crystal & method & result \\
\hline
Fm-3m PaN(111) on P63/mmc Ru(0001) & r2SCAN+rVV10 & work of separation 5.26 J/m^2; shortest distance across the interface 2.44 Å; work function difference (PaN minus Ru) -1.83 eV \\
hexagonal Ta$_4$AlC$_3$ (0001) with a hexagonal WN (0001) overlayer, lattice match 2 & r2SCAN+rVV10 & work of separation 6.19 J/m^2; shortest distance across the interface 2.65 Å; work function difference (WN minus Ta$_4$AlC$_3$) 0.385 eV \\